Computed values

compound, symmetry, functional, average distance from the Ga site to its 4 nearest neighbors [Å]
Ga6P4SbAs, "Pm, no. 6", DFT-PBEsol, 2.421
GaAlN2, "Cm, no. 8", DFT-PBE, 1.964
Ga4Se3S, Pm, PBE+D3(BJ), 2.443